DFT results

With DFT (r2SCAN), we obtain for NiAu$_{31}$Tl$_{15}$PbSb$_{4}$P$_{28}$ (#6) a calculated band gap of 0.0 eV. With DFT (r2SCAN), we obtain for AgTaS3 (Pnma) a bulk modulus of 31 GPa.